Calculated properties

* HCOOH on a-HfO2 with 6.7 F per nm², coverage 0.84 per nm², reacted: split into CHO2 (on Hf) and H (on O), 1 O-H bond opened: HSE06-D3//r2SCAN+rVV10 (remark: not checked against measurements; one small patch, and a learned potential made the glass; the surface is metastable, as it has a lower form; other products may be lower) reactive adsorption energy from the gas (negative if exothermic) -1.74 eV
* Si vacancy with added H near the interface of HfO2/SiO2 on Si(001), 3.0 Å beneath the top (001) surface of Si in contact with SiO2, interface 1: hybrid DFT (HSE06) (remark: one site in one model) net spin moment (charge state -1) 0.00 μB, length of the H atom's shortest bond, to Si (charge state -1) 1.490 Å, intrinsic atomic orbital (IAO) charge of the H atom (charge state -1) -0.08 e
* Ru54W36C10 (amorphous), generated by melt quenching: DFT-PBEsol (remark: a learned potential made the glass) density 14.8 g/cm³
* ferroelectric lithium tantalate (R3c), Ce dopant on a Li site, under the most favourable growth conditions for the dopant, Δμ_Ce = -3.32 eV and Δμ_Li = -1.49 eV relative to the elemental phases: r2SCAN with HSE06 band edges (remark: not checked against measurements) formation energy with Fermi level at valence band top (charge +3) -10.27 eV, formation energy with Fermi level at valence band top (charge +2) -7.15 eV, formation energy with Fermi level at valence band top (charge +1) -2.10 eV, formation energy with Fermi level in mid gap -2.11 eV
* La-doped InGaZnO4 (R3m, 11.1% of In sites substituted, 1.4×10²¹ cm⁻³), Ga/Zn layer-ordered crystal, periodic neutral dopants, pristine r2SCAN cell, no SOC: TASK on r2SCAN geometries (remark: not checked against measurements) number of free carriers per dopant in the host's bands 0.00
* the reaction Ru(chd)(CO)3* + O* → Ru(cyclo[CH2CHCHCHCHCH])(CO)3* + OH* on Ru(10-15), chd: 1,3-cyclohexadiene: harmonic transition-state theory on rev-vdW-DF2 (remark: this method missed its lab check on barriers; the barrier may be far too high, as the path may not begin at the reactant's lowest pose) log10 of the forward rate constant in s⁻¹ (200 °C, per site at unit coverages) -5.1, log10 of the forward rate constant in s⁻¹ (300 °C, per site at unit coverages) -2.1, log10 of the forward rate constant in s⁻¹ (400 °C, per site at unit coverages) 0.1
* GaF3(01-12) at its fivefold site, ligand transfer F* + GeCl4 → Cl* + GeFCl3, which hands Cl to a top Ga atom (originally bonded to 5 F), A = 2.01 nm² per surface cell: r2SCAN+rVV10 (remark: this method missed its lab check on barriers) activation barrier (from the adsorbed state) 0.17 eV, transition-state energy (relative to the separated reactants) -0.64 eV, reverse barrier (from the adsorbed products) 0.19 eV
* zinc-blende ZnS, interstitial Ta atom, best-case growth conditions for incorporation, μ_Ta = -0.25 eV with the elemental standard state as zero: r2SCAN with HSE06 band edges (remark: a lower state may be missing; not checked against measurements) formation energy with Fermi level at valence band top (charge +2) 1.05 eV, formation energy with Fermi level at valence band top (charge +1) 3.27 eV, formation energy with Fermi level at valence band top (charge 0) 6.29 eV, formation energy with Fermi level at valence band top (charge -1) 9.21 eV, formation energy with Fermi level in mid gap 4.43 eV
* amorphous Ga-Zn-O with Ga:Zn = 2:1, 12 O atoms (those within 4 Å of the defect) at an O vacancy (charge 0; the missing O was bonded to 2 Ga and 1 Zn; nearest metals Ga at 1.4 Å, Ga at 1.7 Å, Zn at 2.3 Å, Ga at 3.1 Å and Ga at 3.1 Å): DFT (r2SCAN) (remark: not checked against measurements; a learned potential made the glass) mean initial-state O 1s binding-energy shift (relative to the same atoms without the defect) 0.06 eV
* initially bare Si(100), with buckled dimers (p(2×2)), after adding 13.5 F per nm², one impact of a neutral 25 eV Ne atom, incident along the normal, on a line that passes 0.72 Å from F 1.0 Å above the top and 1.81 Å from Si 0.2 Å below the top, slab at 0 K, depths below the host's highest atom, negative above it: r2SCAN molecular dynamics (remark: one trajectory, not a mean) kinetic energy of the slab (at 0.8 fs) 0.00 eV, kinetic energy of the slab (at 5 fs) 0.00 eV, kinetic energy of the slab (at 9.3 fs) 0.09 eV, kinetic energy of the slab (at 13.2 fs) 3.02 eV, kinetic energy of the slab (at 14.4 fs) 5.29 eV, kinetic energy of the slab (at 20.9 fs) 9.27 eV
* (Er, F) co-doped anatase TiO2 (1 Er_Ti + 1 F_O in 16 f.u.), lowest-energy configuration found, zero stress, space group Pm, axes of the ideal anatase cell with a ≤ b: r2SCAN+rVV10 (remark: this method missed its lab check; functionals disagree on whether it's polar; the cell is polar, so this may be a frozen ferroelectric's response) soft-mode frequency along a 248 cm-1, soft-mode frequency along b 95 cm-1, soft-mode frequency along c 311 cm-1, soft-mode share of the ionic permittivity along a 0.58, soft-mode share of the ionic permittivity along b 0.15, soft-mode share of the ionic permittivity along c 0.28
* 5-layer stack of H-MoTe2 in AbA BcB CaC BcB CaC stacking, stacking written from the bottom layer up, anion sites capitalized: rev-vdW-DF2 (remark: not checked against measurements; sensitive to the choice of valence shells) interlayer binding energy (per interface) 22.83 meV/Å²
* β-phase Ga2O3(-201) with an amorphous Al2O3 overlayer, O atom (bonded to 3 Al at 1.77 to 1.83 Å; 3.6 Å from the defect's centre; 1.0 Å into the amorphous Al2O3 from the interface) at interstitial H (charge -1; 1.1 Å into the amorphous Al2O3 from the interface) in a stack: hybrid DFT (HSE06) (remark: one small model of the interface; the glass has partly ordered) intrinsic-atomic-orbital (IAO) charge of O (ground state) -0.91 e
* zinc-blende gallium phosphide (F-43m), complex of a Si dopant on a Ga site and an O dopant on a P site, charge +1, spin 1/2, about Cs symmetry, nucleus: Ga with 4 P at 2.36 to 2.38 Å, 3.8 Å from the atom with the most spin, mean of 2 alike: hybrid DFT (HSE06) (remark: this charge is never the stable one) net spin on the atom (in its Voronoi cell) 0.013 electrons, net s spin on the atom (in its PAW sphere) 0.003 electrons, net p spin on the atom (in its PAW sphere) 0.005 electrons, net d spin on the atom (in its PAW sphere) 0.003 electrons
* substitutional Pd on the Ti site in amorphous TiSi, mean of the per-site values: RPBE on r2SCAN geometries (remark: not checked against measurements; a learned potential made the glass; other atoms move most in some hops; sites were chosen for an easy hop of the host's atom) barrier to hop into a neighbouring Ti vacancy 0.30 eV
* Al3Ni2 (P-3m1), N at a vacancy of Ni near Ni on Al's site, in place of one Al atom on the 2d site: DFT (r2SCAN) (remark: not checked against measurements) formation energy relative to that of interstitial N next to a vacancy of Al, vacancy on the 2d Al site -0.63 eV
* polar o-phase (Pca21) Hf0.5Zr0.5O2 (100) film with 3 layers of metal ions and vacuum on both sides, polarization along the c axis, alternating Hf/Zr layers, bare surfaces: r2SCAN+rVV10 (remark: not checked against measurements; it may have no barrier to the lower form; only metastable; the k-mesh can miss a band edge) electron affinity (from the bulk band edge, polarization's positive face) 3.20 eV, electron affinity (from the bulk band edge, polarization's negative face) 3.33 eV
* a shorted capacitor of polar (Pca21) HfO2 (001) between W(110) electrodes, 8 cation planes thick, bcc W strained to fit the film, abrupt single-domain model, polarization counted from cubic fluorite, with 1/2 H added for each outermost cation at its top interface, polarized away from the top interface: PBEsol with a finer k-mesh on r2SCAN+rVV10 geometries (remark: the same calculation in HSE06 missed its lab check) electron barrier (interface that the polarization points away from) 1.69 eV, electron barrier (interface that the polarization points toward) 2.00 eV, hole barrier (interface that the polarization points away from) 2.70 eV, hole barrier (interface that the polarization points toward) 2.40 eV
* bare TiSi2 (001) substrate (C54 phase), surface Ti atom (bonded to 7 Si, and to N of the adsorbate; 0.2 Å above the adsorbate-free surface's top heavy atom) beside intact adsorbed ZrCp(NMe2)3, surface coverage 0.64 nm⁻²: RPBE ΔSCF on r2SCAN+rVV10 geometries (remark: its lab check passed, but had no case like this; the thin slab distorts; the surface is metastable, as it has a lower form; at best metastable, as a reacted form is lower) core-level Ti 2p3/2 binding-energy shift (relative to the substrate's own line) 0.72 eV
* amorphous In-Ga-O with In:Ga = 1:1, O atom (bonded to 4 In; 3.24 Å from the defect) at an O vacancy with one H 2.5 Å away (charge -1; as H on metal; the missing O was bonded to 3 In; the metals nearest to the vacant site are In at 1.6 Å, In at 1.9 Å, In at 2.2 Å, Ga at 3.2 Å and In at 3.5 Å): LAK on r2SCAN geometries (remark: such values missed their lab check; a learned potential made the glass; metals trap two of the electrons, and in HSE06 such forms are almost never as stable as charge +1; the sign means little, as η is near 1) quadrupole coupling C_Q of ¹⁷O 2.13 MHz
* amorphous In-Zn oxide (In:Zn = 1:5), O atom (bonded to 3 Zn; to 4 Zn without the defect; 3.88 Å from the defect) at an O vacancy (charge +2; the missing O was bonded to 4 Zn; nearest metals Zn at 1.7 Å, Zn at 2.4 Å, Zn at 2.7 Å, Zn at 2.9 Å and In at 3.1 Å): HSE06 on r2SCAN geometries (remark: such values missed their lab check; a learned potential made the glass; includes a lasting rearrangement of the glass) quadrupole coupling C_Q of ¹⁷O 3.60 MHz
* zinc-blende gallium arsenide (F-43m), complex of a Cu dopant on a Ga site and As on the Ga site, lowest-energy configuration for each charge state: DFT (r2SCAN) relaxation volume (charge 0) -1.5 Å³, slope of the formation energy with tensile biaxial strain in the (001) plane (charge 0) 8 meV/%, slope of the formation energy with tensile strain under uniaxial stress along [110] (charge 0, minimum over orientations) 3 meV/%, slope of the formation energy with tensile strain under uniaxial stress along [110] (charge 0, maximum over orientations) 4 meV/%
* amorphous In-Ga-Zn-O (In:Ga:Zn = 1:4:1), O atom (bonded to 2 In and 1 Ga; 3.24 Å from the defect) at an O vacancy with one H 2.0 Å away (charge -1; as H on metal; the missing O was bonded to 1 In and 2 Ga; the metals nearest to the vacant site are Ga at 1.5 Å, In at 1.6 Å, Ga at 2.3 Å, Ga at 3.3 Å and Zn at 3.6 Å): LAK on r2SCAN geometries (remark: such values missed their lab check; a learned potential made the glass; metals trap two of the electrons, and in HSE06 such forms are almost never as stable as charge +1) quadrupole coupling C_Q of ¹⁷O 5.12 MHz
* a 6-atom Co cluster on α-cristobalite SiO2(101) with 4.9 NH2 per nm², lowest heaped or upright form: r2SCAN+rVV10 (remark: may include a change of the surface itself; the surface is metastable, as it has a lower form) shortest Co-Co distance within the cluster 2.25 Å, shortest distance to a surface N atom 2.10 Å, net Bader charge on the cluster -0.06 e, net Hirshfeld spin moment on the cluster 13.7 μB, adhesion energy against the free cluster frozen in this shape (positive if bound) 2.14 eV